At the r2SCAN+D3(BJ)-ATM level, CsKNb2O6 (R3m) shows a volume of 14.0 Å³ per atom.
At the r2SCAN+SOC level, orthorhombic MgHg4SeTe4 (#44) shows a volume of 33.4 Å³ per atom.
According to PET-OMAD-S (machine-learned potential), orthorhombic In2Al2NAs3 (#38) has a volume of 21.7 Å³ per atom.
According to r2SCAN+D3(BJ), Zn2SeS (P-4m2) (2 + 2 superlattice) has a volume of 20.8 Å³ per atom.